chalcopyrite AgInTe2: theory against experiment

### Density
| source | value | notes |
|---|---|---|
| r²SCAN | 5.82 g/cm³ | calculated |
| HSE06+D3 | 6.14 g/cm³ | calculated |
| LDA | 6.197 g/cm³ | calculated |
| HSE | 5.8 g/cm³ | calculated |
| HSEsol | 6.04 g/cm³ | calculated |
| r2SCANh | 5.85 g/cm³ | calculated |
| GGA-PBEsol | 6.011 g/cm³ | calculated |
| r2SCAN+rVV10 | 5.93 g/cm³ | calculated |
| GGA-PBE | 5.661 g/cm³ | calculated |
| measured | 6.12 g/cm³ | chalcopyrite, X-ray |